1. ordered MgSn0.5Si0.5O3 (space group R3): HSE06@PBE calculated band gap 5.3 eV
2. ordered InTe0.25Se0.5S0.25 (space group R3m), ε_biax = -2.25% in the (0001) plane: r2SCAN mean electron mass 0.12 electron masses
3. Bi2O2Se (space group I4/mmm), uniaxial [001] strain of -3%: PET-OMAD-S (machine-learned potential) (remark: without LO-TO splitting) top optical phonon 413 cm⁻¹
4. Sn2LaTaO6 (space group C2/m): HSE06 calculated smallest direct gap 3.048 eV